DFT results

r2SCAN+rVV10 predicts that a parallel bilayer of H-WTe2 on SnS2 in AbC CaC stacking (sites lettered from the bottom, anions in capitals, strained to a common lattice) (remark: not checked against measurements; rough, as the gap is nearly or fully closed) has an energy relative to AbC AbA stacking of 71.93 meV per unit cell, an interlayer spacing d (between the facing atomic planes) of 3.996 angstrom and a Δφ (electrostatic potential in vacuum, above minus below) of 178.6 mV.